Simulation summary

TiPb (Cmcm) was studied in DFT-PBEsol, where its density of states within about 0.2 eV of the Fermi level equals 0.755 states/eV per atom and its mean Fermi velocity equals 2.113 10⁵ m/s.
Within DFT (LDA), rhombohedral AuCuBr₆ (R-3) is found to have a volume of 24.5 Å³ per atom.
tetragonal Cs₂Na₂SIBr (I4mm) was studied in PBEsol0, where its calculated band gap equals 3.81 eV.
trigonal bismuth thiochloride (P3m1) was studied in r2SCAN+D3(BJ) (remark: without LO-TO splitting), where its highest zone-center phonon equals 269 cm⁻¹.
tetragonal CaNbNO₂ (I4cm) was studied in HISS, where its volume equals 12.3 Å³ per atom.
Within DFT-r2SCAN, tetragonal ordered Sr₀.₅Ca₀.₅La₂InN (I4/mmm) is found to have a volume of 26.9 Å³ per atom.
Within HLE16, monoclinic Ca₄H₆BrCl (C2/m) (+1.5% (010) biaxial strain, out-of-plane dimension fixed) is found to have a mean electronic relative permittivity of 4.087 and a long-wavelength refractive index (mean over directions) of 2.022.
monoclinic NaCdI₃ (C2/m) (constrained to the AgCdI₃ lattice) was studied in rVV10, where its mean distance to the nearest neighbour equals 2.939 Å and its mean distance from the Na site to its 4 nearest neighbours equals 2.978 Å.
Within DFT-r2SCAN, trigonal CsSnO₆I (P312) is found to have a volume of 18.5 Å³ per atom.
K2ZnGeO4 (I-4) was studied in r2SCAN+D3(BJ), where its volume equals 14.9 Å³ per atom.
Within AM05, cubic La₃YO (Pm-3m) (pressurized to 0.5 GPa) is found to have a volume of 26.3 Å³ per atom.
monoclinic YAgS₂ (P2/m) was studied in HISS+SOC, where its calculated band gap equals 3.46 eV.